Simulation summary

We ran r2SCAN+rVV10 on a slab model of the orthorhombic Pca21 Hf₀.₅Zr₀.₅O₂ (100) surface (free-standing, 4 cation layers) (spontaneous polarization along c, Hf/Zr/Hf/Zr plane sequence, bare slab) (remark: not checked against measurements; it may have no barrier to the lower form; only metastable) and found that its tensile surface stress along the 5.04 Å in-plane lattice vector (compression negative) is 0.93 N/m, its transverse surface stress (90° to the 5.04 Å cell axis, tensile > 0) is 0.99 N/m and its magnitude of the surface shear stress along the 5.04 Å cell edge is 5.83 N/m.